DFT results

ordered MgSe₀.₇₅S₀.₂₅ (R3m); HSE; calculated band gap 3.6 eV
Ag₂Au₂In intermetallic (C2/m); r²SCAN; calculated band gap 0.0 eV